formula & case & functional & remark & mean size of the quadrupole coupling C_Q of ⁷¹Ga (over all) [MHz] & mean size of the quadrupole coupling C_Q of ⁷¹Ga (over the 18 bonded to 4 O) [MHz] & mean size of the quadrupole coupling C_Q of ⁷¹Ga (over the 5 bonded to 5 O) [MHz] \\
\hline
amorphous InGaZnO4 generated with a cooling rate of 270 K/ps & 24 Ga atoms, defect-free, quenched sample 1 & LAK on r²SCAN geometries & such values missed their lab check; a learned potential made the glass & 16.6 & 18.3 & 12.6 \\